| formula | symmetry | case | functional | remark | result | experiment |
|---|---|---|---|---|---|---|
| CuCo2Ge2 | P2/c | Si substituting for Ge (9-fold site), 1 in 12 | r²SCAN | - | density of electronic states g(E) within roughly 0.4 eV on either side of the Fermi level 0.453 states/eV per atom; spin polarisation near the Fermi level -3.41 %; total spin magnetic moment of the cell 5.168 μ_B; highest spin moment of any atom 0.748 μ_B | - |
| Rb₂KTa₃O₉ | P3m1 | - | PBEsol | - | me* 0.43 m_e | - |
| AgBiOSe(101) surface | P4/nmm | 3.7 Å film | MACE-MPA-0 (machine-learned potential) | - | surface energy σ 0.3 J/m² | - |
| SnZnS₂ | Cm | ultrathin sheet, 3 layers | HSE06+D3 | - | calculated E_gap 2.3 eV | - |
| K₄CuAgSbBi | Cm | - | mBJ | doubtful | direction-averaged hole mass mh (harmonic mean) 2.067 m_e | - |
| Nd₂O₂S (neodymium oxysulfide) | P3̄m1 | (101̄1) face, 6.0 Å film | PBEsol | - | surface energy σ 1.3 J/m² | - |
| Ni₄ZnO₅ | - | (001)-cut slab, about 7 Å thick ({110} on the underlying cubic axes) | PBEsol+U | not the ground state; doubtful | work function 3.9 eV | - |
| MgZrZn2 | Fm-3m | (110) surface, 20.7 Å film | HSE06 | doubtful: it includes the strain energy of another functional's geometry | surface energy σ 1.2 J/m² | - |
| ErPt | Pnma | - | PBEsol | - | atomic volume 21 A^3/atom | - |
| Ba2Cu2O3 | C2/m | - | SG4 | - | atomic volume 21 A^3/atom | - |
| Fe4CoGa | P4/mmm | Zn substituting for Ga, 1 in 4 | r²SCAN | doubtful | total spin magnetic moment of the cell 49.38 μ_B | - |
| NiPbF₆ | R3̄ | - | r²SCAN | - | lattice parameter a 5.105 Å; unit-cell edge length c 14.20 Å; theoretical density 5.906 g/cm^3; mean nearest-neighbour distance 1.993 Å; shortest interatomic distance 1.979 Å | a = 5.21, c = 14 Å (LiSbF6 type, 298 K) |
| Y₅Pd₄In(110) surface | P4/mmm | 4.9 Å film | r2SCAN+SOC | doubtful | density of electronic states g(E) within roughly 0.2 eV on either side of the Fermi level 0.623 states/eV per atom | - |
| Y₃Ni₂AuIn₃(101̄0) surface | P6̄2m | 13.0 Å film | AM05 | - | work function 2.9 eV | - |
| TaNb₂(001) surface | I4/mmm | 14.8 Å film | MS-PBEl | - | work function 3.5 eV | - |
| Y₄PtAu₃ | Pmm2 | neutral yttrium monovacancy (V_Y) (next to 5 Au and 2 Pt), 32-atom cell, from the pure elements | r2SCAN+D3(BJ)+SOC | doubtful: it includes the strain energy of another functional's geometry | E_form 3.7 eV | - |
| Sn₂Si₅ | C2/m | bismuth atom occupying a silicon lattice site (Bi_Si) (site 2 of 5), 1 in 30 | PBEsol | - | substitutional energy 0.6 eV | - |
| WTlO₄ | Cmmm | - | r²SCAN | - | density of electronic states g(E) within roughly 0.4 eV on either side of the Fermi level 0.284 states/eV per atom | - |
| Sc₅Ru₄Au(110) surface | P4/mmm | 6.8 Å film | PBEsol | - | density of electronic states g(E) within roughly 0.2 eV on either side of the Fermi level 1.022 states/eV per atom | - |
| Cd7HgSe7Te | P3m1 | Au substituting for Cd (site 1 of 7), 1 in 21 | r²SCAN | - | calculated widest DOS gap near the Fermi level EF 0.267 eV; calculated E_LUMO − E_HOMO 0.000 eV | - |
| chalcopyrite silver aluminium sulfide | I4̄2d | rhenium atom occupying a silver lattice site (Re_Ag), 1 in 8 | mBEEF | doubtful: it includes the strain energy of another functional's geometry | substitutional energy 5.4 eV | - |
| Ti₂Rh₆B | Fm3̄m | - | SCAN+rVV10 | doubtful: it includes the strain energy of another functional's geometry | enthalpy of formation -0.8 eV per atom | - |
| Ag2CdSnTe3Se | Cm | - | LDA | - | atomic volume 30 A^3/atom | - |
| LiTlZnSe₂ | C2/m | - | SG4 | doubtful | direction-averaged hole mass mh (harmonic mean) 0.861 m_e | - |